Computed values

[RPBE//rev-vdW-DF2] SiCl4(ads) → SiCl3(ads) + Cl(ads) on Si-terminated NbSi2(10-12), CH3O-precovered at 3.9 nm⁻², slab area 1.53 × 10⁻¹⁴ cm² per cell: energy of the transition state relative to the gas-phase reactant = 1.40 eV, energy of the transition state less that on the clean surface, both relative to the gas = 0.41 eV
[r²SCAN] Ti2AlN (P6_3/mmc), Cd interstitial (Cd_i) (remark: not checked against measurements; it pushes an atom of Al off its site): solution energy (against bulk Cd) = 3.07 eV
[HSE06 on r2SCAN geometries] amorphous 4:1:1 indium-gallium-zinc oxide, O atom (bonded to 3 In and 1 Ga; 3.53 Å from the defect) at interstitial H (charge -1; as a hydroxyl; nearest metals Zn at 2.4 Å, In at 2.7 Å, In at 3.1 Å, Ga at 3.1 Å and Ga at 3.2 Å) (remark: such values missed their lab check; a learned potential made the glass; it may ionize in a larger cell; metals trap two of the electrons, and in HSE06 such forms are almost never as stable as charge +1; includes a lasting rearrangement of the glass): quadrupole coupling C_Q of ¹⁷O = -2.57 MHz
[PBEsol at r2SCAN's lattice] polar orthorhombic HfO2 (Pca2_1), complex of a C-on-O substitution and a H interstitial (C_O–H_i), C1-symmetric defect at the 3-fold O site, q = +3: bond length H-C (at the defect) = 1.113 Å
[LAK on r2SCAN geometries] amorphous oxide of In and Ga in the atomic ratio 3:1, Ga atom (with a share of the trapped electrons; neighbours O at 1.86, 1.92 and 2.02 Å; nearest metal In at 2.68 Å; 2.37 Å from the defect) at interstitial H (charge -1; as a hydroxyl; nearest metals Ga at 2.3 Å, Ga at 2.4 Å, In at 2.8 Å, In at 3.0 Å and In at 3.1 Å) (remark: such values missed their lab check; a learned potential made the glass; it may ionize in a larger cell; metals trap two of the electrons, and in HSE06 such forms are almost never as stable as charge +1): quadrupole coupling C_Q of ⁷¹Ga = -18.4 MHz, field-gradient asymmetry η = 0.52
[r2SCAN ΔSCF on r2SCAN+rVV10 geometries] Pt(111)-(2×2) with 0.25 ML of O in fcc sites, C atom (in C2H3O; bonded to O and C, and to O of the surface) of reacted acetic acid (split into C2H3O (on O and Pt) and OH (on Pt)), adsorbate coverage of 0.94 per nm² (remark: not checked against measurements; other products may be lower): core-level C 1s binding-energy shift (relative to C bonded to 2 O and C in gaseous AcOH, after adding the adsorbate-free surface's work function) = -2.39 eV, initial-state part of the C 1s shift (relative to C bonded to 2 O and C in gaseous AcOH, after adding the adsorbate-free surface's work function) = 1.03 eV, final-state (screening) part of the C 1s shift (relative to C bonded to 2 O and C in gaseous AcOH, after adding the adsorbate-free surface's work function) = -3.42 eV
[r²SCAN] Si dangling bond backed by two Si and one Ge near the SiO2/Si0.75Ge0.25(110) interface, with the Si0.75Ge0.25 strained to Si, 0.8 Å into the Si0.75Ge0.25 from interface 2, total charge +1, reaction: Si-H + H in a bond of the channel → bare Si + H2 (remark: one path at one site in one model; the same calculation in HSE06 missed its lab check): energy of the transition state relative to the neutral dangling bond alone, H2 in the gas and a hole at the valence edge of Si0.75Ge0.25 = 0.97 eV, energy of the final state relative to the neutral dangling bond alone, H2 in the gas and a hole at the valence edge of Si0.75Ge0.25 = 0.36 eV
[RPBE ΔSCF on r2SCAN+rVV10 geometries] bare W(110), surface W atom (bonded to H and 10 W, and to O of the adsorbate; 0.1 Å above the adsorbate-free surface's top heavy atom) beside the adsorbed product of the step OH* → O* + H* (earlier: OH is adsorbed alone), coverage 0.88 per nm² (remark: its lab check passed, but had no case like this; the product may have lower forms): core-level W 4f7/2 binding energy (from the Fermi level, calibrated to one measured line) = 31.52 eV, core-level W 4f7/2 binding-energy shift (relative to the substrate's own line) = 0.13 eV
[HISS] missing O atom near the interface of amorphous HfO2 with amorphous Al2O3, distance from interface 1 into the amorphous Al2O3: 1.9 Å (remark: one site in one model; a lower structure may be missing; the same calculation in HSE06 missed its lab check): transition level above valence band of amorphous HfO2 (+2/0) = 4.54 eV
[HSE06+rVV10 on r2SCAN+rVV10 geometries] Ta single atom on defective free-standing 1H-MoSe2 monolayer with a four-atom vacancy (1 Mo + 3 neighbouring Se) cut from the upper side (remark: not checked against measurements; leaving the opening costs more): barrier to pass through the sheet from its deepest site = 1.21 eV
[r²SCAN] amorphous 1:3:6 indium-gallium-zinc oxide, Zn atom (bonded to 3 O and 1 H; to 4 O without the defect; 1.72 Å from the defect) at an O vacancy holding one H (charge +1; as H on metal; the missing O was bonded to 1 Ga and 2 Zn; nearest metals Zn at 1.8 Å, Ga at 1.8 Å, Ga at 2.8 Å, Zn at 2.9 Å and Zn at 3.4 Å) (remark: not checked against measurements; a learned potential made the glass; without the cell's charged background, about 0.2 eV higher per unit of positive charge; with the core hole its sign may differ): initial-state Zn 1s binding-energy shift (relative to its element's mean in the defect-free film) = 0.56 eV, initial-state Zn 1s binding-energy shift (relative to the same atom without the defect) = 0.82 eV
[harmonic transition-state theory on r2SCAN+rVV10//rev-vdW-DF2] dissociation of adsorbed WOCl4 into adsorbed WOCl3 and Cl on O-covered, Si-terminated tetragonal WSi2(112) (12.1 O nm⁻²), slab area 1.24 × 10⁻¹⁴ cm² per cell (remark: the same calculation in rev-vdW-DF2 missed its lab check on clean surfaces' barriers; the surface itself rearranges; it may split as it lands; the barrier may be far too high, as the path may not begin at the reactant's lowest pose; the layer rearranges into a higher form than its reference, and a lower one may exist; may include a further rebuilding of the surface; a lower path, on which other bonds change too, may exist): log10 of the forward rate constant in s⁻¹ (200 °C) = -2.4, log10 of the forward rate constant in s⁻¹ (300 °C) = 0.1, log10 of the forward rate constant in s⁻¹ (400 °C) = 1.8